Calculated properties

clean silicon (100) surface with p(2×2) dimer buckling, gain peak (mostly the umbrella of CH3 bonded to C) in the infrared difference spectrum (after less before, reacting groups only, field normal to the surface, 20 cm-1 line width) of the step Hf(NEtMe)4 → Hf(NEtMe)3* + NEtMe*, 1.2 nm² cell
functional: r2SCAN+rVV10
remark: not checked against measurements; this method's intensities are noisy on Si and Ge, and weak ones by twofold or more; the product may have lower forms
per-cell gain in infrared absorption intensity, given as that of one equally tall line: 16 km/mol

α-quartz silicon(IV) oxide (P3$_{2}$21, #154), As substitutional on Si adjacent to the H interstitial, net spin 1 μB at charge +1 and 0 μB at charge 0, in a metastable form at charge 0
functional: hybrid DFT (HSE06)
remark: one charge is never the lowest (negative U)
generalised configuration coordinate offset ΔQ between the +1 and 0 charge states: 4.42 amu^½ Å
maximum atomic displacement between charge states +1 and 0: 0.41 angstrom

uncovered (110) face of tungsten, O atom (bonded to 3 W of the surface; one of 3 alike) of reacted O3 (split into 3 × O (on W)), coverage 0.88 per nm²
functional: PBEsol ΔSCF on r2SCAN+rVV10 geometries
remark: its lab check passed, but had no case like this; other products may be lower
Fermi-referenced O 1s XPS binding energy calibrated to a single measured peak: 530.77 eV

isolated neutral Y–Zr atom pair, lowest electronic state found, spin-unrestricted
functional: scalar-relativistic CCSD(T)
remark: unlike r2SCAN's
N$_{α}$ − N$_{β}$ at R = 1.6 Å: 1
N$_{α}$ − N$_{β}$ at R = 2.4 Å: 1

a-InGaZnO$_{4}$ with a surface OH coverage of 6.9 per nm², reaction HfCl4 → HfCl4* (between the inhibitors) at a full inhibitor layer of (dimethylamino)trimethylsilane (bound by SiMe3(NMe2) + H* → SiC3H9* + C2H7N; 3.4 per nm²), less one molecule per cell,, 1.16 nm² cell
functional: optB88-vdW//r2SCAN+rVV10
remark: not checked against measurements; one patch of a glass that a learned potential made; the slab has a lower form; the top may be a constrained point on the way into the layer
transition-state energy relative to the separated reactants: -0.33 eV
energy barrier with respect to the adsorbed state: 0.33 eV

the reaction Co(iPr-dad)2* → Co(iPr-dad)* + iPr-dad* on Al/Co-terminated CoAl(110), iPr-dad: 1,4-diisopropyl-1,4-diazabutadiene
functional: harmonic transition-state theory on RPBE//rev-vdW-DF2
remark: DFT didn't follow the whole path
lg(k$_{rev}$/s⁻¹) at 300 °C, site-normalised, unit coverages: -8.3
log₁₀ of the surface reaction probability per collision from the gas phase at 300 °C: -20.9

LaF$_{3}$(0001) surface, top La atom (originally bonded to 9 F) carrying 1 NH3, 1.33 nm² cell
functional: r2SCAN+rVV10
atoms-in-molecules (AIM) Bader charge of La: 2.38 e
Q$_{Bader}$(ligands, total): 0.07 e
distance the La atom is displaced outwards: 0.06 angstrom
shortest bond length between the La atom and the surface: 2.41 angstrom
number of unbroken bonds between the La atom and the surface: 9

reaction W(N(CH3)2)2* + H* → W(N(CH3)2)* + HN(CH3)2* on Si-terminated tetragonal WSi2(112)
functional: RPBE//rev-vdW-DF2
remark: only an estimate, as no saddle converged
activation energy relative to the separately adsorbed reactants: 1.27 eV

diffusion of the Co self-interstitial in bulk B20 CoSi
functional: DFT (PBEsol)
remark: the same calculation in r2SCAN missed its lab check; not relaxed in its magnetic state
E$_{mig}$: 1.29 eV

gas-phase dissociative electron attachment e⁻ + C5F10O → i-C3F7 + CF3CO⁻, parent molecule: perfluoro(3-methyl-2-butanone)
functional: r2SCAN-D4//ωB97X-D3(BJ)
remark: not checked against measurements
thermochemical threshold at 0 K: 1.68 eV

amorphous In-Ga-Zn oxide (In:Ga:Zn = 3:1:2), Zn atom (bonded to 4 O at 1.98 to 2.09 Å), defect-free, quenched sample 1
functional: HSE06 on r2SCAN geometries
remark: such values missed their lab check; a learned potential made the glass
⁶⁷Zn quadrupole coupling constant (C_Q): 25.6 MHz

the gas-phase ion-pair formation e⁻ + Mo(iPrCp)2H → Mo(iPrCp)2⁺ + H⁻ + e⁻
functional: ωB97M-V//ωB97X-D3(BJ)
remark: not checked against measurements
thermochemical threshold at 0 K: 7.48 eV